Compound  Symmetry  Case  Method  Remark  Result
tetragonal Rb₂ScAlF₄Cl₄  #139  -  r2SCAN+rVV10  doubtful: it includes the strain energy of another functional's geometry  enthalpy of formation -3.09 eV atom⁻¹
tetragonal CrAg₈(0 0 1) slab  #139  6.1 Å thick  GGA-PBEsol  -  surface energy per unit area 1.20 J/m2